Computed values

With r²SCAN+rVV10, we obtain for free-standing rs-ZnO(100) (bulk space group Fm-3m, thickness of 8 cation layers) (2×2 supercell, 2 HF adsorbed on each surface per 36 Å² cell) (remark: not checked against measurements) a mean interplanar spacing of cation planes 1 and 2 over both film surfaces, indexed from each surface inwards of 2.685 Å, a mean interplanar spacing of cation planes 2 and 3 over both film surfaces, indexed from each surface inwards of 2.136 Å, a mean interplanar spacing of cation planes 3 and 4 over both film surfaces, indexed from each surface inwards of 2.128 Å and a mean interplanar spacing of cation planes 4 and 5 over both film surfaces, indexed from each surface inwards of 2.132 Å.
Calculations on an In atom (bonded to 5 O; 2.60 Å from the defect) at interstitial H (charge -1; as H on metal; nearest metals Zn at 1.7 Å, In at 1.8 Å, In at 2.6 Å, In at 3.3 Å and Ga at 3.7 Å) in In-Ga-Zn oxide (amorphous, 3:2:1 metal atomic ratio) with r²SCAN (remark: such values missed their lab check, which had only other elements; a learned potential made the glass; usually not the lowest form at this charge) yield a ¹¹⁵In quadrupolar coupling constant C_Q of 278 MHz and an EFG asymmetry parameter η of 0.44.
With HSE06 on r²SCAN geometries, we obtain for an O atom (bonded to 1 In and 3 Zn; 2.77 Å from the defect) at interstitial H (charge -1; as H on metal; nearest metals Zn at 1.6 Å, Zn at 1.7 Å, Zn at 2.4 Å, Zn at 2.5 Å and In at 3.1 Å) in a-In-Zn-O (cation ratio In:Zn = 1:5) (remark: such values missed their lab check; a learned potential made the glass; usually not the lowest form at this charge) a ¹⁷O C_Q of 3.49 MHz.
Calculations on breaking of the Si–O bond (Si(OH)<sub>2</sub>-O in ring Si(OH)<sub>2</sub>O(SiH<sub>2</sub>O)<sub>3</sub>, cluster model of SiO<sub>2</sub>) by the H<sub>2</sub>F<sub>3</sub>⁻ anion in aqueous solution (associative attack at 1 molar etchant, with 3 more water molecules included explicitly) with ωB97M-V/C-PCM//B3LYP-D4 (remark: this method missed its lab check; the change with temperature is unreliable) yield a log10 of the reaction rate per bond in 1/s from the Eyring equation at 80 °C with 1 M etchant of 3.7.
With r²SCAN, we obtain for an O atom (bonded to 1 Ga and 3 Zn at 1.84 to 2.28 Å) in a-Ga-Zn-O (cation ratio Ga:Zn = 1:1) (pristine, quenched model 4) (remark: such values missed their lab check; a learned potential made the glass) a ¹⁷O C_Q of -3.30 MHz and an EFG asymmetry parameter η of 0.27.
With optB88-vdW on rev-vdW-DF2 geometries, we obtain for an ordered monolayer of the phosphonic acid C18H39O3P (R-PO(OH)2 → RPO3* + H2, R = octadecyl) on bare Ir(111) substrate (surface density 5.24 molecules per nm², 1 in each cell) (remark: this kind of calculation missed its lab check; such changes were mostly too negative; noisy by about 0.05 eV) a ΔΦ of -1.97 eV.
With GGA-PBEsol, we obtain for Al,P-codoped polar orthorhombic Hf<sub>0.5</sub>Zr<sub>0.5</sub>O<sub>2</sub> (Pca2₁) with 6.25% Al and 6.25% P on the cation sites (fully relaxed Hf<sub>14</sub>Zr<sub>14</sub>Al<sub>2</sub>P<sub>2</sub>O<sub>64</sub> supercell, one special quasi-random structure) (remark: not checked against measurements; uncertain, as one strain is very soft) a bulk modulus (Voigt–Reuss–Hill average) of 182 GPa and a shear modulus (Voigt–Reuss–Hill average) of 83 GPa.
With HSE06 on r²SCAN geometries, we obtain for an O atom (bonded to 3 Ga at 1.87 to 1.93 Å) in a-In-Ga-O (cation ratio In:Ga = 1:5) (pristine, quenched model 8) (remark: such values missed their lab check; a learned potential made the glass) a ¹⁷O C_Q of 7.42 MHz.
With r²SCAN+rVV10, we obtain for the band of the Si-N stretch of NH2 bonded to Si (mixed with the motion of the slab's own bonds; 4 modes per cell) at the reacting site after the step Mo(CO)6 → Mo(CO)5* + CO on β-Si<sub>3</sub>N<sub>4</sub>(0001) surface terminated with 6.0 NH<sub>2</sub> and 6.0 NH per nm² (1.5 nm² supercell) (remark: the product may have lower forms) a mean length of the bonds involved in the stretch of 1.724 Å, an axial component of the bond's Cartesian interatomic force constant of 20.6 eV/Å² and a proportion of the band due to the named motion of 75 %.
With r²SCAN+rVV10, we obtain for Ti-doped 2H-WS<sub>2</sub> (P63/mmc) with 4.17% of W sites substituted (7.7×10²⁰ cm⁻³) (bulk layered crystal, ordered array of neutral dopants, lattice fixed at undoped r2SCAN+rVV10, site symmetry -6m2) (remark: not checked against measurements) an average Ti nearest-neighbor distance of 2.414 Å, a Ti offset from the regular lattice position of 0.00 Å and a ⟨d<sub>NN</sub>⟩ of the replaced atom in the pure host of 2.409 Å.
With r²SCAN, we obtain for P on Si's site in ZrSiO4 (I41/amd) (net spin 1 μB at charge -2 and 0 μB at charge -3, in a metastable form at charge -3) (remark: one charge is never the lowest (negative U); one charge would lose its carrier to a band; from an extrapolated curve; such values missed their lab check) a Franck–Condon shift d<sub>FC</sub> in charge state -3, from the geometry of charge state -2 of 0.92 eV and a Huang–Rhys factor for lattice relaxation after the charge-state change -2 → -3, evaluated in charge state -3 of 22.
Calculations on the removal of one surface atom as NO(g) on O-covered ZrN(100) at a coverage of 7.2 O atoms/nm², starting from the clean surface (surface unit cell of 0.84 nm²) with RPBE//r²SCAN+rVV10 (remark: not checked against measurements; a rebuilt layer, which a real surface needn't reach; an upper bound; the slab may be too thin) yield a ΔE<sub>rem</sub> (minimum over sites found, any ligands supplied by the surface) of 7.04 eV.
Calculations on a phosphorus vacancy near the interface of Al<sub>2</sub>O<sub>3</sub> with the In-terminated (001) surface of InP (site 2.0 Å inside InP from interface 1, where the upper (001) face of InP, terminated by cations, meets Al<sub>2</sub>O<sub>3</sub>, with 4 In nearest neighbours) with HSE (remark: one site in one model; one charge is only metastable; includes a wider rearrangement of the stack; this method missed its lab check; includes rebonding) yield a mass-weighted structural difference between the equilibrium geometries in charge states +3 and +1 of 31.0 amu^½ Å.
Calculations on one impact of a neutral 50 eV Ar atom on fluorinated monoclinic HfO2(-111), with 18.3 F per nm², after adding 6.1 HF per nm² (normal incidence, impact parameters 1.12 Å to H (2.2 Å deep) and 0.58 Å to O (2.9 Å deep), slab at 0 K, depth measured from the topmost host atom, positive inward) with r²SCAN molecular dynamics (remark: one trajectory, not a mean) yield an instantaneous separation r between the projectile and its nearest neighbour at 0.8 fs of 3.26 Å, an instantaneous separation r between the projectile and its nearest neighbour at 5 fs of 2.92 Å, an instantaneous separation r between the projectile and its nearest neighbour at 9.2 fs of 2.71 Å, an instantaneous separation r between the projectile and its nearest neighbour at 13.4 fs of 2.64 Å, an instantaneous separation r between the projectile and its nearest neighbour at 17.6 fs of 2.74 Å and an instantaneous separation r between the projectile and its nearest neighbour at 21.8 fs of 2.60 Å.
With binary-encounter-Bethe (BEB) theory on G0W0 levels//ωB97X-D3(BJ), we obtain for gaseous GeMe2Cl2 (name: dichlorodimethylgermane) (remark: this method missed its lab check) a peak electron-impact TICS of 16.4 Å².
With r²SCAN, we obtain for a Ga atom (bonded to 4 O; 3.63 Å from the defect) at an O vacancy (charge +2; the missing O was bonded to 2 Ga; nearest metals Ga at 2.2 Å, Ga at 2.7 Å, Ga at 2.9 Å, In at 3.4 Å and In at 3.5 Å) in a-In-Ga-O (cation ratio In:Ga = 1:2) (remark: such values missed their lab check; a learned potential made the glass) a C_Q (e²qQ/h) of ⁷¹Ga of 21.2 MHz and an EFG asymmetry parameter η of 0.52.